Computed values

Calculations on the recoil ejection of HfBr from the surface of initially bare amorphous HfO2, then modified (O replaced by 2 Br: 2.5 per nm²) (kick along the outward normal to the group HfBr as a whole with ligands that it shared with its neighbours, which has 3 Hf-O, 3 Hf-Br and 1 Br-Hf bonds to the surface and whose Hf lies 1.62 Å below the highest atom, 1.19 nm² cell at 0 K) with r2SCAN+rVV10 on r2SCAN geometries (remark: not checked against measurements; a learned potential made the glass) yield an energy cost of removing a neutral HfBr group with both fragment and surface held rigid of 18.95 eV.
Calculations on the recoil ejection of Br from the surface of initially bare Ge(100), with buckled dimers (p(2×2)), then modified (added HBr: 4.7 per nm²) (kick along the outward normal to the Br atom, which has 1 Br-Ge bond to the surface and is outermost, 1.28 nm² cell at 0 K) with HSE06 on r2SCAN geometries (remark: the same calculation in r2SCAN missed its lab check on differences between elements' cohesive energies) yield an unrelaxed removal energy of neutral Br (all atoms fixed) of 3.23 eV.
With RPBE on r2SCAN geometries, we obtain for the recoil ejection of F from the surface of initially bare Al(110), then modified (added F: 17.8 per nm²) (kick along the outward normal to the F atom, which has 2 F-Al bonds to the surface and is outermost, 0.90 nm² cell at 0 K) (remark: the same calculation in r2SCAN missed its lab check on differences between elements' cohesive energies) an unrelaxed removal energy of neutral F (all atoms fixed) of 7.38 eV.
With r2SCAN+rVV10 on r2SCAN geometries, we obtain for the recoil ejection of TiCl from the surface of initially clean TiN(100) with 5.6 Cl atoms added per nm² (kick along the outward normal to the group TiCl as a whole, which has 5 Ti-N bonds to the surface and whose Ti lies 2.25 Å below the highest atom, 0.71 nm² cell at 0 K) (remark: not checked against measurements) an energy cost of removing a neutral TiCl group with both fragment and surface held rigid of 8.49 eV.